Computed values

TiSi2 (space group Cmcm), Cd migration by the vacancy mechanism, on Si's site, paired with a vacancy of Si, axes a < c < b by r²SCAN -> net atomic charge of Cd from Bader analysis, lowest-energy state -0.11 e, μ(Cd) in the lowest-energy state 0 μ_B, relaxation volume in the lowest-energy state 2.9 Å³, nearest cadmium-silicon separation in the lowest-energy state 2.58 angstrom, nearest cadmium-titanium separation in the lowest-energy state 2.72 angstrom